First-principles data

Crystal  Case  Functional  Remark  net Ru atom uptake per ALD cycle at 200 °C [atoms/nm²]
thermal ALD of ruthenium films on Ru(0001) from Ru3(CO)12, with O3 as the second reactant  doses: 10 Pa for 2 s then 100 Pa for 10 s, with 5 s purges  a mean-field microkinetic model on r²SCAN+rVV10//rev-vdW-DF2 (worse than guessing on published processes)  this model missed its lab check; the model has no sink for the precursor's carbon, so any that stays limits growth; unlimited, CVD-like growth from an endless supply of gas  89